Calculated properties

Q: What does rev-vdW-DF2 give for the band of the bend of OH bonded to Si (one mode per cell) at the reacting site after the step O-H* + HfCl4 → O-HfCl3* + HCl on fully passivated Si(100)-2×1 with one OH on each dimer atom along one side of the row and one H on each along the other (cell area 1.2 nm²) (remark: the product may have lower forms)?
A: The harmonic vibrational wavenumber ν̃ is 840 1/cm.

Q: What does LAK on r2SCAN geometries give for a Zn atom (bonded to 4 O at 1.89 to 2.22 Å) in a-InGaZnO4 (low density, 5.24 g/cc) (quenched, defect-free, sample ID 3) (remark: such values missed their lab check; a learned potential made the glass)?
A: The ⁶⁷Zn quadrupole coupling C_Q (eQV_zz/h) is 37.1 MHz.

Q: What does HSE06//r2SCAN+rVV10 give for Ge(100)-p(2×2) + 12.5 Br/nm², adsorbed on the bare buckled-dimer surface (1.28 nm² surface cell) (remark: a rebuilt layer, which a real surface needn't reach; r2SCAN+rVV10 missed its lab check on level shifts)?
A: The vacuum-referenced valence-band maximum (VBM) of the slab is -6.65 eV and the LUMO level of the slab relative to vacuum is -4.96 eV.

Q: What does BEEF-vdW on rev-vdW-DF2 geometries give for an ordered monolayer of the carboxylic acid C19H38O2 (R-COOH → RCOO* + ½ H2, R = octadecyl) on Ir(111) (clean surface) (grafting density 3.93 molecules/nm², 1 per simulation cell) (remark: this kind of calculation missed its lab check; such changes were mostly too negative)?
A: The coating-induced work function change is -1.92 eV.